Within r2SCAN with HSE06 band edges, C on O's site in Ge(SO3)2 in P21/c (site 4e at 0.28 0.17 0.97, in the growth that favours it most) is found to have a formation energy with Fermi level in mid gap of 5.26 eV.